At the G0W0@ωB97X-D3(BJ)//ωB97X-D3(BJ) level, gaseous [CuI]2 (name: copper monoiodide dimer) (remark: not checked against measurements) shows an EB of occupied level 7 (numbered from the HOMO, degenerate levels grouped) of 10.3 eV, an EB of occupied level 8 (numbered from the HOMO, degenerate levels grouped) of 10.4 eV, an EB of occupied level 9 (numbered from the HOMO, degenerate levels grouped) of 10.9 eV, an EB of occupied level 10 (numbered from the HOMO, degenerate levels grouped) of 11.2 eV, an EB of occupied level 11 (numbered from the HOMO, degenerate levels grouped) of 11.6 eV and an EB of occupied level 12 (numbered from the HOMO, degenerate levels grouped) of 11.9 eV.
At the G0W0@ωB97X-D3(BJ)//ωB97X-D3(BJ) level, gaseous RhBr(CO) (name: bromo(carbonyl)rhodium) (remark: not checked against measurements) shows an EB of occupied level 7 (numbered from the HOMO, degenerate levels grouped) of 11.6 eV, an EB of occupied level 8 (numbered from the HOMO, degenerate levels grouped) of 11.7 eV, an EB of occupied level 9 (numbered from the HOMO, degenerate levels grouped) of 12.1 eV, an EB of occupied level 10 (numbered from the HOMO, degenerate levels grouped) of 12.5 eV, an EB of occupied level 11 (numbered from the HOMO, degenerate levels grouped) of 17.1 eV and an EB of occupied level 12 (numbered from the HOMO, degenerate levels grouped) of 20.2 eV.
At the G0W0@ωB97X-D3(BJ)//ωB97X-D3(BJ) level, gaseous Mn(SiH3)(CO)4 (name: tetracarbonyl(silyl)manganese) (remark: not checked against measurements) shows an EB of occupied level 7 (numbered from the HOMO, degenerate levels grouped) of 15.9 eV, an EB of occupied level 8 (numbered from the HOMO, degenerate levels grouped) of 15.9 eV, an EB of occupied level 9 (numbered from the HOMO, degenerate levels grouped) of 16.3 eV, an EB of occupied level 10 (numbered from the HOMO, degenerate levels grouped) of 16.8 eV, an EB of occupied level 11 (numbered from the HOMO, degenerate levels grouped) of 17.7 eV and an EB of occupied level 12 (numbered from the HOMO, degenerate levels grouped) of 19.1 eV.
According to G0W0@ωB97X-D3(BJ)//ωB97X-D3(BJ), gaseous SOF3 (name: trifluorooxosulfur) (remark: not checked against measurements) has an EB of occupied level 7 (numbered from the HOMO, degenerate levels grouped) of 16.8 eV, an EB of occupied level 8 (numbered from the HOMO, degenerate levels grouped) of 17.2 eV, an EB of occupied level 9 (numbered from the HOMO, degenerate levels grouped) of 17.4 eV, an EB of occupied level 10 (numbered from the HOMO, degenerate levels grouped) of 18.3 eV, an EB of occupied level 11 (numbered from the HOMO, degenerate levels grouped) of 19.2 eV and an EB of occupied level 12 (numbered from the HOMO, degenerate levels grouped) of 20.2 eV.
At the G0W0@ωB97X-D3(BJ)//ωB97X-D3(BJ) level, gaseous Bi(SiH3)2 (name: bis(silyl)bismuth) (remark: not checked against measurements) shows an EB of occupied level 7 (numbered from the HOMO, degenerate levels grouped) of 12.8 eV, an EB of occupied level 8 (numbered from the HOMO, degenerate levels grouped) of 16.4 eV, an EB of occupied level 9 (numbered from the HOMO, degenerate levels grouped) of 16.8 eV, an EB of occupied level 10 (numbered from the HOMO, degenerate levels grouped) of 17.6 eV, an EB of occupied level 11 (numbered from the HOMO, degenerate levels grouped) of 18.9 eV and an EB of occupied level 12 (numbered from the HOMO, degenerate levels grouped) of 19.4 eV.
According to G0W0@ωB97X-D3(BJ)//ωB97X-D3(BJ), gaseous Rh(NH2)(chd) (name: amido(1,3-cyclohexadiene)rhodium) (remark: not checked against measurements) has an EB of occupied level 7 (numbered from the HOMO, degenerate levels grouped) of 11.1 eV, an EB of occupied level 8 (numbered from the HOMO, degenerate levels grouped) of 11.9 eV, an EB of occupied level 9 (numbered from the HOMO, degenerate levels grouped) of 12.2 eV, an EB of occupied level 10 (numbered from the HOMO, degenerate levels grouped) of 12.9 eV, an EB of occupied level 11 (numbered from the HOMO, degenerate levels grouped) of 13.0 eV and an EB of occupied level 12 (numbered from the HOMO, degenerate levels grouped) of 14.1 eV.
At the G0W0@ωB97X-D3(BJ)//ωB97X-D3(BJ) level, gaseous CF2I (name: difluoroiodomethyl radical) (remark: not checked against measurements) shows an EB of occupied level 7 (numbered from the HOMO, degenerate levels grouped) of 16.8 eV, an EB of occupied level 8 (numbered from the HOMO, degenerate levels grouped) of 18.0 eV, an EB of occupied level 9 (numbered from the HOMO, degenerate levels grouped) of 18.4 eV, an EB of occupied level 10 (numbered from the HOMO, degenerate levels grouped) of 18.9 eV, an EB of occupied level 11 (numbered from the HOMO, degenerate levels grouped) of 20.0 eV and an EB of occupied level 12 (numbered from the HOMO, degenerate levels grouped) of 22.0 eV.
At the G0W0@ωB97X-D3(BJ)//ωB97X-D3(BJ) level, gaseous TaCl4I (name: tetrachloroiodotantalum) (remark: not checked against measurements) shows an EB of occupied level 7 (numbered from the HOMO, degenerate levels grouped) of 12.9 eV, an EB of occupied level 8 (numbered from the HOMO, degenerate levels grouped) of 13.3 eV, an EB of occupied level 9 (numbered from the HOMO, degenerate levels grouped) of 13.6 eV, an EB of occupied level 10 (numbered from the HOMO, degenerate levels grouped) of 14.0 eV, an EB of occupied level 11 (numbered from the HOMO, degenerate levels grouped) of 14.0 eV and an EB of occupied level 12 (numbered from the HOMO, degenerate levels grouped) of 14.4 eV.
At the G0W0@ωB97X-D3(BJ)//ωB97X-D3(BJ) level, gaseous MnBr (name: manganese monobromide) (remark: not checked against measurements) shows an EB of occupied level 7 (numbered from the HOMO, degenerate levels grouped) of 14.3 eV and an EB of occupied level 8 (numbered from the HOMO, degenerate levels grouped) of 22.8 eV.
According to G0W0@ωB97X-D3(BJ)//ωB97X-D3(BJ), gaseous PtBr3 (name: platinum tribromide) (remark: not checked against measurements) has an EB of occupied level 7 (numbered from the HOMO, degenerate levels grouped) of 10.8 eV, an EB of occupied level 8 (numbered from the HOMO, degenerate levels grouped) of 11.2 eV, an EB of occupied level 9 (numbered from the HOMO, degenerate levels grouped) of 11.3 eV, an EB of occupied level 10 (numbered from the HOMO, degenerate levels grouped) of 11.4 eV, an EB of occupied level 11 (numbered from the HOMO, degenerate levels grouped) of 11.7 eV and an EB of occupied level 12 (numbered from the HOMO, degenerate levels grouped) of 12.1 eV.
According to G0W0@ωB97X-D3(BJ)//ωB97X-D3(BJ), gaseous Mo(CO)(PF3) (name: carbonyl(trifluorophosphine)molybdenum) (remark: not checked against measurements; a ground state's spin is unsure) has an EB of occupied level 7 (numbered from the HOMO, degenerate levels grouped) of 14.5 eV, an EB of occupied level 8 (numbered from the HOMO, degenerate levels grouped) of 14.5 eV, an EB of occupied level 9 (numbered from the HOMO, degenerate levels grouped) of 14.9 eV, an EB of occupied level 10 (numbered from the HOMO, degenerate levels grouped) of 15.0 eV, an EB of occupied level 11 (numbered from the HOMO, degenerate levels grouped) of 15.0 eV and an EB of occupied level 12 (numbered from the HOMO, degenerate levels grouped) of 15.2 eV.
According to G0W0@ωB97X-D3(BJ)//ωB97X-D3(BJ), gaseous CrOCl (name: chlorooxochromium) (remark: not checked against measurements) has an EB of occupied level 7 (numbered from the HOMO, degenerate levels grouped) of 12.4 eV, an EB of occupied level 8 (numbered from the HOMO, degenerate levels grouped) of 12.6 eV, an EB of occupied level 9 (numbered from the HOMO, degenerate levels grouped) of 13.4 eV, an EB of occupied level 10 (numbered from the HOMO, degenerate levels grouped) of 13.4 eV, an EB of occupied level 11 (numbered from the HOMO, degenerate levels grouped) of 13.8 eV and an EB of occupied level 12 (numbered from the HOMO, degenerate levels grouped) of 14.5 eV.
According to G0W0@ωB97X-D3(BJ)//ωB97X-D3(BJ), gaseous CF3CH2CHF2 (name: 1,1,1,3,3-pentafluoropropane) has an EB of occupied level 7 (numbered from the HOMO, degenerate levels grouped) of 16.6 eV, an EB of occupied level 8 (numbered from the HOMO, degenerate levels grouped) of 17.3 eV, an EB of occupied level 9 (numbered from the HOMO, degenerate levels grouped) of 18.0 eV, an EB of occupied level 10 (numbered from the HOMO, degenerate levels grouped) of 19.1 eV and an EB of occupied level 11 (numbered from the HOMO, degenerate levels grouped) of 19.5 eV.
At the G0W0@ωB97X-D3(BJ)//ωB97X-D3(BJ) level, gaseous VO(NH2)3 (name: triamidooxovanadium) (remark: not checked against measurements) shows an EB of occupied level 7 (numbered from the HOMO, degenerate levels grouped) of 16.4 eV, an EB of occupied level 8 (numbered from the HOMO, degenerate levels grouped) of 25.9 eV and an EB of occupied level 9 (numbered from the HOMO, degenerate levels grouped) of 27.4 eV.
At the G0W0@ωB97X-D3(BJ)//ωB97X-D3(BJ) level, gaseous BCl2(iPr-amd) (name: dichloro(N,N'-diisopropylacetamidinato)borane) shows an EB of occupied level 7 (numbered from the HOMO, degenerate levels grouped) of 12.4 eV, an EB of occupied level 8 (numbered from the HOMO, degenerate levels grouped) of 12.7 eV, an EB of occupied level 9 (numbered from the HOMO, degenerate levels grouped) of 13.0 eV, an EB of occupied level 10 (numbered from the HOMO, degenerate levels grouped) of 13.2 eV, an EB of occupied level 11 (numbered from the HOMO, degenerate levels grouped) of 13.8 eV and an EB of occupied level 12 (numbered from the HOMO, degenerate levels grouped) of 14.0 eV.
According to G0W0@ωB97X-D3(BJ)//ωB97X-D3(BJ), gaseous SiMe(OMe)2 (name: dimethoxo(methyl)silicon) (remark: not checked against measurements) has an EB of occupied level 7 (numbered from the HOMO, degenerate levels grouped) of 12.2 eV, an EB of occupied level 8 (numbered from the HOMO, degenerate levels grouped) of 12.4 eV, an EB of occupied level 9 (numbered from the HOMO, degenerate levels grouped) of 12.8 eV, an EB of occupied level 10 (numbered from the HOMO, degenerate levels grouped) of 14.1 eV, an EB of occupied level 11 (numbered from the HOMO, degenerate levels grouped) of 14.3 eV and an EB of occupied level 12 (numbered from the HOMO, degenerate levels grouped) of 15.4 eV.
At the G0W0@ωB97X-D3(BJ)//ωB97X-D3(BJ) level, gaseous WO(NH2)2 (name: diamidooxotungsten) (remark: not checked against measurements) shows an EB of occupied level 7 (numbered from the HOMO, degenerate levels grouped) of 14.5 eV, an EB of occupied level 8 (numbered from the HOMO, degenerate levels grouped) of 15.2 eV, an EB of occupied level 9 (numbered from the HOMO, degenerate levels grouped) of 17.3 eV, an EB of occupied level 10 (numbered from the HOMO, degenerate levels grouped) of 26.8 eV and an EB of occupied level 11 (numbered from the HOMO, degenerate levels grouped) of 27.6 eV.
At the G0W0@ωB97X-D3(BJ)//ωB97X-D3(BJ) level, gaseous nPr (name: propyl radical) (remark: not checked against measurements) shows an EB of occupied level 7 (numbered from the HOMO, degenerate levels grouped) of 19.3 eV, an EB of occupied level 8 (numbered from the HOMO, degenerate levels grouped) of 19.8 eV, an EB of occupied level 9 (numbered from the HOMO, degenerate levels grouped) of 21.8 eV, an EB of occupied level 10 (numbered from the HOMO, degenerate levels grouped) of 22.4 eV and an EB of occupied level 11 (numbered from the HOMO, degenerate levels grouped) of 25.1 eV.
At the G0W0@ωB97X-D3(BJ)//ωB97X-D3(BJ) level, gaseous Mo(MeCp)(NO) (name: (methylcyclopentadienyl)(nitrosyl)molybdenum) (remark: not checked against measurements; a ground state's spin is unsure) shows an EB of occupied level 7 (numbered from the HOMO, degenerate levels grouped) of 9.5 eV, an EB of occupied level 8 (numbered from the HOMO, degenerate levels grouped) of 10.0 eV, an EB of occupied level 9 (numbered from the HOMO, degenerate levels grouped) of 12.8 eV, an EB of occupied level 10 (numbered from the HOMO, degenerate levels grouped) of 13.1 eV, an EB of occupied level 11 (numbered from the HOMO, degenerate levels grouped) of 13.1 eV and an EB of occupied level 12 (numbered from the HOMO, degenerate levels grouped) of 13.9 eV.
At the G0W0@ωB97X-D3(BJ)//ωB97X-D3(BJ) level, gaseous SeH(OtBu) (name: (tert-butoxo)hydridoselenium) shows an EB of occupied level 7 (numbered from the HOMO, degenerate levels grouped) of 13.7 eV, an EB of occupied level 8 (numbered from the HOMO, degenerate levels grouped) of 14.4 eV, an EB of occupied level 9 (numbered from the HOMO, degenerate levels grouped) of 15.7 eV, an EB of occupied level 10 (numbered from the HOMO, degenerate levels grouped) of 16.2 eV and an EB of occupied level 11 (numbered from the HOMO, degenerate levels grouped) of 18.3 eV.